Simulation summary

VO(SeO3)F (space group P21) / r²SCAN+rVV10 / magnetic moment: 0.00 μB per atom
CaY2AlO5Cl (space group P4/nmm) / r²SCAN+rVV10 / magnetic moment: 0.00 μB per atom
Sr10Ce2Cu3O6N6 (space group C2/m) / r²SCAN (remark: the magnetic order is undecided) / magnetic moment: 0.04 μB per atom
LaLu3Cr6O24 (space group P-1) / r²SCAN / magnetic moment: 0.00 μB per atom
Hf9C2N8 (space group P-1) / r²SCAN / magnetic moment: 0.00 μB per atom
Ba2AgBiO6 (space group Fm-3m) / r²SCAN / magnetic moment: 0.00 μB per atom
GaB4As5 (space group C2) / r²SCAN+rVV10 / magnetic moment: 0.00 μB per atom
Ga3SiCN3 (space group Pm) / r²SCAN / magnetic moment: 0.00 μB per atom
LuGaS2 (space group R-3m) / HSE06+D3 / magnetic moment: 0.00 μB per atom
LiTa4C14S8 (space group P3) / r²SCAN+rVV10 / magnetic moment: 0.00 μB per atom
La2Pt2O7 (space group Fd-3m) / r²SCAN / magnetic moment: 0.00 μB per atom
SbIF2 (space group Pmn21) / r²SCAN+rVV10 / magnetic moment: 0.00 μB per atom
Ca8Al3 (space group P1) / r²SCAN (remark: the magnetic order is undecided) / magnetic moment: 0.01 μB per atom
SrMgBe4N4 (space group P4/mcc) / HSE / magnetic moment: 0.00 μB per atom
CaCo2Pt10Sn3 (space group P4/mmm) / r²SCAN / magnetic moment: 0.00 μB per atom
BaLaPt50 (space group R-3) / r²SCAN (remark: the magnetic order is undecided) / magnetic moment: 0.14 μB per atom